Calculated properties

SevenNet-0 (machine-learned potential) gives tetragonal V2Mn (I4_1/amd, tetragonal) a highest Γ-point phonon frequency of the simulation cell of 290.7 cm⁻¹.
HSE06 predicts that rhombohedral MnVZr2 (R-3m, rhombohedral) (remark: doubtful: the cells may be in different spin or electronic states, so their differences needn't come from the stated change) has a highest Γ-point phonon frequency of the simulation cell of 214.5 cm⁻¹.
LDA predicts that MnSe (I-4m2) has a highest Γ-point phonon frequency of the simulation cell of 242.6 cm⁻¹ and a largest on-site spin moment of 4.360 Bohr magnetons.
r2SCAN predicts that monoclinic SnSiGe5C (Pm, monoclinic) has a highest Γ-point phonon frequency of the simulation cell of 619.2 cm⁻¹ and a ΔE_mix vs. Pm SnSi6C and Pm SnGe6C of 9.436 meV per atom.
HSE06 gives Sr2ZnCdO2Te2 (Cm) a highest Γ-point phonon frequency of the simulation cell of 491.5 cm⁻¹ and a ΔE_mix vs. Cmc21 SrZnOTe and Cmc21 SrCdOTe of -5.608 meV per atom.
PBEsol gives orthorhombic ordered PbSe1.5S0.5 (Fmm2, orthorhombic) a highest Γ-point phonon frequency of the simulation cell of 357.5 cm⁻¹.
r2SCAN predicts that K2ScInCl6 (R-3) has a highest Γ-point phonon frequency of the simulation cell of 274.9 cm⁻¹.
r2SCAN predicts that orthorhombic Na2RbH3 (Immm, orthorhombic) has a highest Γ-point phonon frequency of the simulation cell of 926.8 cm⁻¹.